First-principles data

Calculations on ordered Ga0.4Al0.6P(11-20) surface (R3m) (5.8 Å thick) with hybrid DFT (HSE06) yield a calculated bandgap energy of 1.16 eV.
With r2SCAN+SOC, we obtain for the point defect Vac_In⁰ in AlInMg (P4/nmm) (54-atom supercell) (remark: doubtful) a mean density of states in a window of roughly ±0.4 eV centred on EF of 0.440 states/eV per atom.
Calculations on the point defect Vac_Be⁰ in BeCu2I4 (I-42m) (35-atom host supercell, chemical potentials taken from the elemental phases) with PET-OMat-S+D3(BJ) (machine-learned potential) yield a ΔEf of 1.35 eV.
Calculations on the point defect Vac_Cu⁰ in a sheet of copper aluminum ditelluride (36-atom supercell) with DFT (r2SCAN) yield a largest on-site spin moment of 0.066 Bohr magnetons.
Calculations on ordered Ca2Ir2GaSi0.5Ge0.5 (I4mm) with DFT (PBEsol) yield a cell volume per atom of 20.1 Å³ per atom.
With SevenNet-l3i5 (machine-learned potential), we obtain for the point defect In_Se⁰ (3-fold site) in In5Se8 (I-4m2) (Se-rich limit, 26-atom supercell) (remark: doubtful: it relaxed to a cell whose proportions differ from the given one's by over 8%) a ΔEf of 0.97 eV.
With AM05, we obtain for the point defect Vac_O⁰ (site 2 of 4) in potassium lutetium tungstate (C2/c) (24-atom supercell) a calculated width of the largest electronic gap close to EF of 2.278 eV and a calculated energy separation between the highest filled and lowest empty states of 0.226 eV.
Calculations on vanadium(III) oxyfluoride(100) surface (P41212) (9.2 Å thick) with PBEsol+DMFT yield a maximum long-time d-shell magnetic moment in the paramagnetic phase of 2.000 Bohr magnetons and a maximum instantaneous local moment of a d shell of 2.176 Bohr magnetons.
With DFT (PBEsol), we obtain for CrB-type HfPt a mean density of states in a window of roughly ±0.4 eV centred on EF of 0.491 states/eV per atom.
Calculations on Y3Sc2InN6 (Pmm2) with SevenNet-l3i5 (machine-learned potential) yield a polycrystalline transverse sound velocity of 4.165 km/s and a θD from the mean sound velocity of 578.3 K.
With mBEEF, we obtain for a neutral Zn-on-Ni antisite in ScNi4Zn (F-43m) (24-atom cell, from the pure elements) (remark: doubtful: it includes the strain energy of another functional's geometry) a ΔEf of 0.19 eV.
With DFT (PBEsol), we obtain for Al3AsB2P4(010) surface (Cm) (5.3 Å thick) a surface energy σ of 1.05 J/m2.